DFT results

Calculations on ordered Mn₅Sn₁.₅Si₁.₅ (P-62m) with r²SCAN yield a highest magnetic moment on any atom of 3.56 μB, a saturation magnetization of 1.51 T, an absolute DOS spin polarization at EF of 26 % and an energy of the lowest non-ferromagnetic order relative to the ferromagnetic state of 47 meV per magnetic atom. Calculations on La2Ni4CuGe3 (P4mm) with r²SCAN (remark: the magnetic order is undecided) yield a highest magnetic moment on any atom of 0.39 μB, a saturation magnetization of 0.05 T, an absolute DOS spin polarization at EF of 17 % and an energy of the lowest non-ferromagnetic order relative to the ferromagnetic state of 0.0 meV per magnetic atom. Calculations on Y₆Al₃O (Cmc2₁) with r²SCAN (remark: the magnetic order is undecided) yield a highest magnetic moment on any atom of 0.07 μB, a saturation magnetization of 0.03 T and an absolute DOS spin polarization at EF of 9 %. Calculations on MnSn(PO4)2 (P21/m) with HSE yield a highest magnetic moment on any atom of 4.17 μB, a saturation magnetization of 0.00 T and an energy of the lowest non-ferromagnetic order relative to the ferromagnetic state of -3 meV per magnetic atom. With r²SCAN, we obtain for Fe6AlGe (P4/mmm) a highest magnetic moment on any atom of 2.65 μB, a saturation magnetization of 1.77 T, an absolute DOS spin polarization at EF of 26 % and an energy of the lowest non-ferromagnetic order relative to the ferromagnetic state of 115 meV per magnetic atom. Calculations on ZnV₃O₈ (Iba2) with r2SCAN+U (remark: the magnetic order is undecided) yield a highest magnetic moment on any atom of 0.70 μB, a saturation magnetization of 0.08 T and an energy of the lowest non-ferromagnetic order relative to the ferromagnetic state of 0.0 meV per magnetic atom. Calculations on FeCo5Ga6 (Immm) with r²SCAN yield a highest magnetic moment on any atom of 1.65 μB, a saturation magnetization of 0.00 T and an absolute DOS spin polarization at EF of 0.00 %. Calculations on V₂SiO₅ (I4₁/amd) with r2SCANh yield a highest magnetic moment on any atom of 1.48 μB, a saturation magnetization of 0.00 T and an energy of the lowest non-ferromagnetic order relative to the ferromagnetic state of -113 meV per magnetic atom.